Calculated properties

- •Ge≡Ge3 defect near the Al₂O₃/Ge(001) interface, 0.7 Å into the Ge from interface 1, the upper (001) face of Ge against Al2O3, total charge 0, reaction: Ge-H + H′2 → Ge-H′ + HH′: HISS (remark: one path at one site in one model; an end point may not be fully relaxed; the path dips below its start; not checked against measurements) energy of the initial state relative to the neutral passivated site alone and H2 in the gas 0.11 eV
- dangling bond on a silicon atom with two Si and one O nearest neighbors, in the vicinity of the Al₂O₃/Si(001) interface, 0.6 Å into the Si from interface 2, the lower (001) face of Si against Al2O3, total charge 0, reaction: Si-H + H′2 → Si-H′ + HH′: r2SCAN (remark: one path at one site in one model; the same calculation in HSE06 missed its lab check) energy of the initial state relative to the neutral passivated site alone and H2 in the gas 0.19 eV, energy of the transition state relative to the neutral passivated site alone and H2 in the gas 2.16 eV, energy of the final state relative to the neutral passivated site alone and H2 in the gas 0.17 eV
- N DB with two Ga back bonds and one Al back bond near the Si₃N₄/Al₀.₂₅Ga₀.₇₅N interfaces on the polar faces, 0.8 Å into the Al0.25Ga0.75N from interface 2, the N face, (000-1), of Al0.25Ga0.75N against Si3N4, total charge 0, reaction: N-H + H′2 → N-H′ + HH′: r²SCAN+rVV10 (remark: one path at one site in one model; not checked against measurements) energy of the initial state relative to the neutral passivated site alone and H2 in the gas 0.01 eV, energy of the final state relative to the neutral passivated site alone and H2 in the gas 0.01 eV